Simulation summary

* α-Al2O3 (space group R-3c), Ga on Al's site next to N on O's site, charge 0, spin 1/2, about C1 symmetry, nucleus: O with 4 Al at 1.86 to 1.97 Å, 2.83 Å from the atom with the most spin: DD-PBE0 on HSE06 geometries isotropic ¹⁷O hyperfine coupling a -3.72 MHz, axial ¹⁷O hyperfine coupling b (A∥ = a + 2b) -2.43 MHz, quadrupole coupling eQVzz/h of ¹⁷O 2.36 MHz, net spin on the atom (in its Voronoi cell) 0.012 electrons
* gallium(III) arsenide, Si on the Ga site adjacent to Mg on the Ga site, charge 0, Cs symmetry, local vibrational mode: the 3rd highest of 6: DFT-r2SCAN isotope shift of the harmonic wavenumber (³⁰Si in place of ²⁸Si at the defect's Si) -10.0 cm-1
* 3C-silicon carbide, Ni on the Si site, 3C stacking, Q = 0 e, electron spin 1, symmetry ≈ Cs: DD-PBE0 on HSE06 geometries net spin on all the C atoms 0.75 electrons, net spin on all the Ni atoms 1.11 electrons, net spin on all the Si atoms 0.15 electrons
* baddeleyite-type hafnia, F interstitial defect adjacent to La on the Hf site, charge -2, atom: O with 2 Hf at 2.00 to 2.09 Å, 1 La at 2.35 Å, 1 F at 2.38 Å and 1 O at 2.39 Å, 2.3 Å from the defect: DFT-r2SCAN Bader charge of O (ground state) -1.28 e, change in the Bader charge of O (from the perfect crystal) 0.01 e
* rutile TiO2 (space group P42/mnm), W on Ti's site, charge 0, spin 1, about Cs symmetry, nucleus: Ti with 6 O at 1.88 to 2.01 Å, 2.89 Å from the atom with the most spin: DFT-HSE06 net spin on the atom (in its Voronoi cell) 0.060 electrons, net s spin on the atom (in its PAW sphere) 0.001 electrons, net d spin on the atom (in its PAW sphere) 0.060 electrons
* HCOOH adsorbed on the Rh(111) surface with 1.3 preadsorbed Cp ligands per nm², surface cell area 1.57 nm²: optB88-vdW//rev-vdW-DF2 (remark: the same calculation in rev-vdW-DF2 missed its lab check on clean surfaces; an adsorbed state may be short-lived; the clean surface's cell may differ in width) change in adsorption energy from the clean surface (positive if weaker) 0.04 eV
* InF3 (01-12), ligand transfer F* + SiBr4 → Br* + SiFBr3, which hands Br to a top In atom (originally bonded to 6 F), 1.17 nm² surface cell: rev-vdW-DF2//r2SCAN+rVV10 (remark: not checked against measurements) energy of the most strongly bound state found (relative to the separated reactants) -1.39 eV, reaction energy (from the most strongly bound state found to the separated products) 0.38 eV
* Rh_3 cluster on the bare buckled-dimer Ge(100) surface in its p(2×2) cell, minimum-energy geometry found, adsorbate–surface reaction allowed: r2SCAN+rVV10 (remark: this method missed its lab check; an atom lies within the surface; the lowest form lies wholly beneath the top layer; it reacts with the surface, and a lower structure may well be missing) binding energy per atom against isolated adatoms (positive if bound) -0.29 eV, energy per atom relative to the bulk metal 0.03 eV